Simulation summary

| formula | symmetry | system | theory | remark | total magnetic moment per atom [μB/atom] |
|---|---|---|---|---|---|
| CaMoF6 | Fm-3m | - | SCAN | - | 0.25 |
| Eu3Hf2S7 | Cccm, No. 66 | - | PBE+U | - | 1.75 |
| YbFe2Ge2 | I4/mmm | spins ferromagnetic | PBEsol | - | 0.45 |
| rock-salt NiO | - | (001)-plane biaxial strain: -0.8% | r2SCAN | not the ground state | 1.00 |
| 1T-VSe2 | - | external pressure of 1 GPa | LDA | - | 0.12 |
| Ag2MnSeO6 | R3 | spins up-up-down | PBEsol | - | 0.10 |
| ordered NiMo0.75W0.25O4 | C2, No. 5 | - | BEEF-vdW | - | 0.33 |
| TaVSi6C8 | Pm | +3% uniaxial strain along [100], other dimensions held | PBEsol | - | 0.05 |
| Fe3Au8 | C2/m, No. 12 | - | HSE06 | - | 0.98 |
| Ag2FeSnS4 | Fmm2, No. 42 | - | PBEsol | - | 0.00 |
| Y2Co6Al3B | P-6m2, No. 187 | - | mTASK | doubtful | 0.48 |
| Hf3FeIr2 | P4/mmm | - | r2SCAN | doubtful: the run may have ended in a false, metastable or unconverged electronic or spin state | 0.05 |
| Zr3CrAl2C2 | P3m1 | - | rSCAN | - | 0.24 |
| Co7Cu | Fm-3m, No. 225 | keeping the Pd7Cu lattice | WC | - | 1.60 |
| U2Ir2Sn | P4/mbm, No. 127 | - | r2SCAN | - | 0.67 |
| MnF6 | R-3 | - | HSE12 | - | 0.14 |
| BaFeSeO6 | C2, No. 5 | spiral order, spins rotating in 90° steps | PBEsol | - | 0.00 |
| Fe2Pd8Ga | C2/m, No. 12 | - | PBEsol+SOC | - | 0.71 |
| TaNbVWTe8 | Cm | +4.5% biaxial strain in the (100) plane, other dimensions held | r2SCAN+rVV10 | doubtful | 0.21 |
| RaMoF6 | R-3m, No. 166 | (11-20)-plane biaxial strain: -1% | r2SCAN+SOC | - | 0.25 |
| Sc2MnRh3 | Cmmm | - | MS-B86bl | - | 0.75 |
| MnPt9Au2 | P4/mmm, No. 123 | - | LDA | - | 0.36 |
| Cr3AgO8 | C2/m, No. 12 | - | PBEsol | - | 0.25 |
| MnSnCl6 | P312, No. 149 | - | HSE06 | not the ground state | 0.62 |